CF4 on the GaN(0001) surface with 3/4 ML NH2 and 1/4 ML NH3 on the top Ga atoms, adsorbed without dissociation, 0.95/nm²
functional: ωB97M-V//r²SCAN+rVV10
remark: not checked against measurements; the slab has an unscreened polarization field
binding energy to the surface (negative if bound): -0.21 eV

Al(CH3)3(ads) on Mo(110) with an initial acetylacetonate coverage of 2.3 per nm², 1.75 nm² cell, acac: acetylacetonate
functional: r²SCAN+rVV10//rev-vdW-DF2
remark: the same calculation in rev-vdW-DF2 missed its lab check on clean surfaces; the layer has a lower arrangement that the search missed
ΔE_ads (negative for stable adsorption): -1.53 eV

HNMe2 adsorbed on fluorinated MgO(111), with 13.1 bridging F per nm², adsorbed without dissociation, 1.09/nm²
functional: RPBE-D3//r²SCAN+rVV10
remark: not checked against measurements
binding energy to the surface (negative if bound): -0.32 eV

SiF4 adsorbed on Si-terminated Mo3Si(110) precovered with 14.8 F per nm², 1.35 nm² cell
functional: rev-vdW-DF2
remark: this method missed its lab check on clean surfaces; the surface itself rearranges; the layer rearranges into a lower form than its reference; may include a further rebuilding of the surface
ΔE_ads (negative for stable adsorption): -0.21 eV
change in E_ads with respect to the pristine surface (positive = less strongly bound): 0.00 eV

atomic Zn adsorbed on Ru(0001) precovered with 15.7 Zn per nm², 1.02 nm² cell
functional: RPBE//rev-vdW-DF2
remark: the same calculation in rev-vdW-DF2 missed its lab check on clean surfaces
ΔE_ads (negative for stable adsorption): -0.13 eV
change in E_ads with respect to the pristine surface (positive = less strongly bound): 1.05 eV

AlH2F adsorbed on Al-terminated D023-ZrAl3(110)
functional: rev-vdW-DF2
remark: this method missed its lab check
ΔE_ads (negative for stable adsorption): -2.04 eV
formation energy, ΔE_form, using solid Al, HF gas and H2 gas as references: -2.48 eV

Si2Cl6 on θ-TaN(0001) with a full NH layer in place of the next N layer, adsorbed without dissociation, 1.12/nm²
functional: r²SCAN+rVV10
remark: not checked against measurements; an idealized termination
binding energy to the surface (negative if bound): -0.55 eV

CoH(PF3)4 adsorbed on the Si-terminated CoSi2(111) surface pre-covered by 8.1 H nm⁻², 1.49 nm² surface supercell
functional: optB88-vdW//rev-vdW-DF2
remark: the same calculation in rev-vdW-DF2 missed its lab check on clean surfaces; the layer has a lower arrangement that the search missed
ΔE_ads (negative for stable adsorption): -1.03 eV
change in E_ads with respect to the pristine surface (positive = less strongly bound): -0.29 eV

HBr adsorbed on α-cristobalite SiO2(101) with 4.9 NH2 per nm², coverage 0.61 per nm², intact
functional: HSE06-D3//r²SCAN+rVV10
remark: not checked against measurements; the surface is metastable, as it has a lower form; at best metastable, as a reacted form is lower in r2SCAN+rVV10
binding energy to the surface (negative if bound): -0.45 eV

Si3H8 adsorbed on Si-terminated tetragonal MoSi2(112) precovered with 2.4 (CH3)3CN per nm², 1.65 nm² cell
functional: RPBE//rev-vdW-DF2
remark: the same calculation in rev-vdW-DF2 missed its lab check on clean surfaces
ΔE_ads (negative for stable adsorption): 0.27 eV

SiH4/RhSi(011) (MnP-type, b < a < c setting, Si-terminated) with 10.1 F/nm² preadsorbed, 1.58 nm² surface supercell
functional: optB88-vdW//rev-vdW-DF2
remark: the same calculation in rev-vdW-DF2 missed its lab check on clean surfaces; the surface itself rearranges; the layer rearranges into a lower form than its reference; an adsorbed state may be short-lived; it may split as it lands; may include a further rebuilding of the surface
ΔE_ads (negative for stable adsorption): -0.60 eV

adsorbed 1,3-C6H8 (cyclohexadiene) on Ir(100), chd: 1,3-cyclohexadiene
functional: RPBE//rev-vdW-DF2
remark: the same calculation in rev-vdW-DF2 missed its lab check
ΔE_ads (negative for stable adsorption): -1.36 eV
formation energy w.r.t. CH4(g) + H2(g): 5.90 eV

AlI3 adsorbed on Al/Sc-terminated Al3Sc(111) precovered with 2.5 (MeCp) per nm², 2.03 nm² surface supercell
functional: optB88-vdW//rev-vdW-DF2
remark: the same calculation in rev-vdW-DF2 missed its lab check on clean surfaces; the surface itself rearranges; it may split as it lands; may include a further rebuilding of the surface
ΔE_ads (negative for stable adsorption): -1.64 eV

WOCl4 on the Si-terminated tetragonal WSi2(112) surface at an initial W coverage of 18.5 atoms/nm², 1.24 nm² surface supercell
functional: optB88-vdW//rev-vdW-DF2
remark: the same calculation in rev-vdW-DF2 missed its lab check on clean surfaces; an adsorbed state may be short-lived; it may split as it lands; the layer is metastable
ΔE_ads (negative for stable adsorption): -7.20 eV

AlN(10-10) with one NH2 on each top Al and one H on each top N, with adsorbed CO, adsorbed without dissociation, 1.08/nm²
functional: ωB97M-V//r²SCAN+rVV10
remark: not checked against measurements
binding energy to the surface (negative if bound): -0.16 eV

CoCp(CO)2 adsorbed on fluorinated anatase TiO2(101), with 5.2 terminal F and 5.2 bridging F per nm², adsorbed without dissociation, 0.86/nm²
functional: RPBE-D3//r²SCAN+rVV10
remark: not checked against measurements; its spin isn't that in which it was relaxed; the gap nearly closes, so it's sensitive to the cell and method
binding energy to the surface (negative if bound): -0.62 eV

Rh(C2H4)2(acac) adsorbed on the (111) facet of rhodium precovered with 5.1 C2H5 per square nanometre, 1.57 nm² cell, acac: acetylacetonate
functional: optB88-vdW//rev-vdW-DF2
remark: the same calculation in rev-vdW-DF2 missed its lab check on clean surfaces
ΔE_ads (negative for stable adsorption): -0.96 eV

W(NtBu)2(NMe2)2 adsorbed on a free monolayer of WS2, adsorbed without dissociation, 0.72/nm²
functional: ωB97M-V//r²SCAN+rVV10
remark: not checked against measurements
binding energy to the surface (negative if bound): -1.03 eV

MoF6 on hydroxylated β-Ga2O3(010) with 5.8 μ1-OH and 5.8 bridging OH per nm², adsorbed without dissociation, 0.73/nm²
functional: ωB97M-V//r²SCAN+rVV10
remark: not checked against measurements; at best metastable, as a reacted form is lower in r2SCAN+rVV10; a bond of the surface opens
binding energy to the surface (negative if bound): -1.48 eV

AlH(CH3)2 adsorbed on Al/Ni-terminated NiAl(110) precovered with 2.4 (Cp) per nm², 1.64 nm² cell
functional: rev-vdW-DF2
remark: this method missed its lab check on clean surfaces; the layer rearranges into a higher form than its reference, and a lower one may exist; the search may have missed a lower arrangement of the layer
ΔE_ads (negative for stable adsorption): -1.74 eV

Ti(OiPr)4 adsorbed on bare Cu2O(111), adsorbed without dissociation, 0.81/nm²
functional: r²SCAN+rVV10
remark: not checked against measurements
binding energy to the surface (negative if bound): -3.44 eV

adsorbed HI on the Si-terminated (10-12) surface of TaSi2 at a preadsorbed Si coverage of 7.9 atoms nm⁻², 1.53 nm² surface supercell
functional: rev-vdW-DF2
remark: this method missed its lab check on clean surfaces
ΔE_ads (negative for stable adsorption): -0.38 eV
change in E_ads with respect to the pristine surface (positive = less strongly bound): -0.04 eV

SiF4 adsorbed on aminated monoclinic HfO2(001), with 3.8 bridging NH2 and 3.8 bridging OH per nm², coverage 0.95 per nm², intact
functional: ωB97M-V//r²SCAN+rVV10
remark: not checked against measurements; the surface is metastable, as it has a lower form
binding energy to the surface (negative if bound): -1.34 eV

MeOH adsorbed on bare monoclinic ZrO2(001), adsorbed without dissociation, 0.93/nm²
functional: rev-vdW-DF2//r²SCAN+rVV10
remark: the surface is metastable, as it has a lower form; at best metastable, as a reacted form is lower in r2SCAN+rVV10
binding energy to the surface (negative if bound): -1.51 eV